tetragonal PbTiO$_3$ [P4mm], point defect Li$_{\mathrm{Ti}}$
functional: DD-RSH-CAM
remark: a further charge may be stable
max. stable charge state q: 0.00 e
lower end of the stable charge-state range: -3 e

MgZnSe$_2$ [P$\bar{4}$m2], point defect Ru$_{\mathrm{Zn}}$, an ordered alloy
functional: DD-RSH-CAM
max. stable charge state q: 2 e
lower end of the stable charge-state range: -1 e

alpha-TeO$_2$, vanadium-for-Te substitution
functional: DD-RSH-CAM
remark: a further charge may be stable; this method missed its lab check
max. stable charge state q: 1 e
lower end of the stable charge-state range: -3 e

α-Ga$_2$O$_3$, point defect Rh$_{\mathrm{Ga}}$
functional: HSE06 hybrid DFT
remark: a charge may not be stable; the carriers may be the host's own
max. stable charge state q: 3 e

LiNbO3-type LiTaO$_3$, point defect Nb$_{\mathrm{Li}}$
functional: HSE06 hybrid DFT
max. stable charge state q: 4 e
lower end of the stable charge-state range: -2 e

2H-MoSe$_2$, point defect K$_{\mathrm{i}}$
functional: HSE06 hybrid DFT
remark: a lower state may be missing; this method missed its lab check
max. stable charge state q: 1 e
lower end of the stable charge-state range: 0.00 e

rutile GeO$_2$, point defect Li$_{\mathrm{Ge}}$
functional: HSE06 hybrid DFT
remark: a further charge may be stable
max. stable charge state q: 1 e
lower end of the stable charge-state range: -3 e

ScAl7N8 [Cm], Ba on Al's site, an ordered alloy, on the 2a site with 4 N neighbours at a mean 1.91 Å
functional: DD-RSH-CAM
remark: a lower state may be missing; a further charge may be stable; this method missed its lab check
max. stable charge state q: 3 e
lower end of the stable charge-state range: -1 e